Compound	Functional	Work of separation (WoS) [J/m²]	Shortest interatomic distance across the interface [Å]	Interfacial dipole energy [eV]
CaWO4(001) [I41/a] grown on Sr2B2O5(001) [P21/c]	r2SCAN+rVV10	0.78	2.21	1.23